Compound & Symmetry & System & Functional & Remark & Surface energy [J/m2] \\
\hline
La$_{2}$CoNiO$_{6}$(11$\bar{2}$0) surface & R$\bar{3}$, #148 & film thickness 10.9 Å & vdW-DF-cx & doubtful: it includes the strain energy of another functional's geometry & 1.5 \\
BaY$_{4}$In$_{5}$(110) surface & P4/mmm, #123 & film thickness 8.0 Å & PET-OMAD-S (machine-learned potential) & - & 0.8 \\
HfFeNiSi$_{2}$(100) surface & I$\bar{4}$m2, #119 & film thickness 3.7 Å & r2SCAN & - & 2.3 \\
AcHO2 & P21/m & (100) surface, 13.0 Å film & r2SCAN & - & 0.5 \\